First-principles data

[HSE06] In5NAs3Sb (R3m): volume = 26.9 Å3/atom
[PBEsol] CuAlSnS4 (I-4): harmonic mean of the directional hole effective masses = 0.474 m0, Hill shear modulus = 24.65 GPa, Hill-averaged Young's modulus = 62.10 GPa, elastic stiffness constant C11 = 62.71 GPa, elastic stiffness constant C12 = 29.62 GPa